DFT results

3C-silicon carbide (F-43m), Cr-for-C substitution | HSE06 (remark: less sure for a partly filled d or f shell; this method missed its lab check) | transition level ε(2+/1+) measured from the VBM: 0.63 eV | transition level ε(2+/1+) measured down from the CBM: 1.60 eV | transition level ε(1+/0) measured from the VBM: 2.18 eV | transition level ε(1+/0) measured down from the CBM: 0.04 eV; vs measured: SiC (4H, P63mc): defect level below the conduction band = 0.15 eV (for Cr, donor), defect level below the conduction band = 0.74 eV (for Cr, donor)